An O atom (bonded to 1 In, 1 Ga and 1 Zn; to 1 In, 1 Ga and 2 Zn without the defect; 1.73 Å from the defect) at interstitial H (charge -1; as a hydroxyl; nearest metals Zn at 2.4 Å, Zn at 2.4 Å, Zn at 2.5 Å, Zn at 2.5 Å and Ga at 2.6 Å) in InGaZnO4 in a low-density amorphous state at 4.75 g/cm³ was studied in r2SCAN meta-GGA (remark: such values missed their lab check; a learned potential made the glass; it may ionize in a larger cell; metals trap two of the electrons, and in HSE06 such forms are almost never as stable as charge +1), where its quadrupole coupling C_Q of ¹⁷O equals -3.51 MHz and its field-gradient asymmetry η equals 0.45.